{"formula": "wurtzite AlN", "sg": "P6₃mc, No. 186", "case": "germanium incorporated on the aluminum sublattice paired with germanium incorporated on the aluminum sublattice (Ge_Al–Ge_Al), charge +1, spin 1/2, about Cs symmetry, nucleus: Al with 4 N at 1.88 to 1.90 Å, 3.16 Å from the atom with the most spin, mean of 2 alike", "xc": "r2SCAN on HSE06 geometries", "remark": "this charge is never the stable one", "²⁷Al quadrupolar coupling constant [MHz]": -2.14, "integrated spin magnetization in the atom's Voronoi volume [electrons]": 0.008}